Calculated properties

[WC] Mo1 Ta1 W2 [C2/c, no. 15] (remark: doubtful: it includes the strain energy of another functional's geometry): formation energy per atom = -0.08 eV/atom
[RPBE] SiO2 [C2], neutral Cu interstitial, 36-atom cell, O-rich (remark: doubtful: it includes the strain energy of another functional's geometry): E_form = 3.61 eV
[HSE06 hybrid DFT] InGa3Te4 [P3m1], Cl substituting for Te (site 2 of 4), 25% Cl (remark: doubtful): total magnetization of the cell = 0.250 μB, highest spin moment of any atom = 0.065 μB
[r2SCAN meta-GGA] TaSeSI2, sheet: ionization energy = 5.18 eV
[GGA-PBEsol] C2 Nb1 Ta1 [P4/mmm, no. 123], substitutional nitrogen on the carbon site (next to 4 Nb and 2 Ta), site fraction 1/16: lattice parameter a = 3.141 Å, c-axis length = 4.442 Å, ⟨d⟩ from the doped site to its 6 NNs = 2.277 Å, ΔV/V (per-atom volumes) = -0.208 %
[GGA-PBE] Al2 Ni1 Ru1, (110) surface slab, about 10 Å thick, with titanium in place of the outermost aluminum: density of states within about 0.2 eV of the Fermi energy = 0.656 states/eV per atom
[r2SCAN+D3(BJ)] 1T-HfS2 [P-3m1], sheet, 2 layers: EA = 5.09 eV
[PBEsol+D3(BJ)-ATM] Ge3Si [R3m], (11-20) surface, 11.8 Å film, hydrogen-capped: ionization energy = 4.30 eV
[GGA-PBE] Sn5S2Se3 [R-3m], (11-20) surface, 4.2 Å film: ionization energy = 4.85 eV
[GGA-PBE] Al2 N5 Sc3 [C2/m, no. 12], neutral scandium monovacancy (site 1 of 2), vs. pure elements, 30 atoms/cell (remark: doubtful: it includes the strain energy of another functional's geometry): E_form = 8.85 eV
[MS2] Cs2 Ga2 S1 Te3 [P1, no. 1]: theoretical E_gap = 1.92 eV
[PET-OMat-S (machine-learned potential)] Al10 In1 N12 Y1 [P1̄, no. 2]: mean atomic volume = 9.4 Å³ per atom
[r2SCAN+rVV10] Mo1 S8 W3 [Pmm2, no. 25], neutral tungsten monovacancy (site 3 of 3), vs. pure elements, 24 atoms/cell (remark: doubtful: it includes the strain energy of another functional's geometry): E_form = 6.76 eV
[r2SCAN meta-GGA] TiWTaC3 [P3m1], (11-20) surface, 9.2 Å film (remark: doubtful: it includes the strain energy of another functional's geometry): E_surf = 3.15 J m-2
[GGA-PBE] N4 Pb1 Si2 [I4̄2d, no. 122], substitutional antimony on the lead site, site fraction 1/4 (remark: doubtful): total magnetization of the cell = 0.409 μB, highest spin moment of any atom = 0.074 μB
[GGA-PBEsol] As1 Be1 Li1 (100) surface [P4/nmm, no. 129], d_slab = 11.2 Å: EA = 3.01 eV